Simulation summary

## gaseous TiCl(OH)3, name: chlorotrihydroxotitanium
ωB97X-D3(BJ) results
net Hirshfeld charge on the Ti atom: 0.64 e
net Hirshfeld charge on the Cl atom: -0.21 e
Hirshfeld charge per hydroxo ligand: -0.14 e

## gaseous Ti(SH)4, name: tetrakis(sulfanyl)titanium
ωB97X-D3(BJ) results
net Hirshfeld charge on the Ti atom: 0.31 e
Hirshfeld charge per sulfanyl ligand: -0.08 e

## gaseous TiH3⁻, triplet, anion of: titanium trihydride
ωB97X-D3(BJ) results
net Hirshfeld charge on the Ti atom: -0.12 e
partial charge per H atom (Hirshfeld): -0.29 e
Hirshfeld atomic spin population of titanium: 1.97
lowest Hirshfeld spin population on a single H atom: 0.00
maximum Hirshfeld Nα − Nβ on one H atom: 0.02

## gaseous Ti(OMe)4(OH2), name: aquatetramethoxotitanium
ωB97X-D3(BJ) results
net Hirshfeld charge on the Ti atom: 0.61 e
lowest Hirshfeld group charge among the methoxy ligands: -0.21 e
maximum Hirshfeld charge among the OMe ligands: -0.15 e
Hirshfeld charge on the aqua ligand: 0.13 e